Compound, Symmetry, Method, Remark, Result
A-site-ordered perovskite Ru4Cu3SrO12, -, r²SCAN, -, second-largest principal plasma energy ħω_p as a fraction of the largest 1; planar-surface αs 65 %; visible light transmittance of a film 10 nm thick 56 %; plasmonic figure of merit −ε′/ε″ at 633 nm 0.00; reflectivity at 633 nm 27 %; ΔR between polarizations at 633 nm 0 points
LiErSn, P63mc, r²SCAN, -, second-largest principal plasma energy ħω_p as a fraction of the largest 1; planar-surface αs 53 %; visible light transmittance of a film 10 nm thick 27 %; plasmonic figure of merit −ε′/ε″ at 250 nm 0.133; reflectivity at 250 nm 44 %; ΔR between polarizations at 250 nm 8 points
BiRhSb, "P21/c, #14", r²SCAN, "only rough, in a semimetal", second-largest principal plasma energy ħω_p as a fraction of the largest 0.99
RhScP, "Pnma, #62", r2SCAN+rVV10, -, second-largest principal plasma energy ħω_p as a fraction of the largest 0.98; planar-surface αs 52 %; visible light transmittance of a film 10 nm thick 27 %; plasmonic figure of merit −ε′/ε″ at 633 nm 0.00; reflectivity at 633 nm 48 %; ΔR between polarizations at 633 nm 3 points